Computed values

crystal	system	theory	mean length of the bonds involved in the stretch [Å]
α-cristobalite SiO2(101) with a single-silanol density of 4.9 nm⁻²	band of the Si-O stretch of OH bonded to Si (mixed with the motion of the slab's own bonds; one mode per cell) at the reacting site before the step O-HfCl3* + H2Se → O-HfCl2(SeH)* + HCl (earlier: HfCl4 binds at O-H and loses Cl as HCl), 1.6 nm² surface cell	rev-vdW-DF2	1.633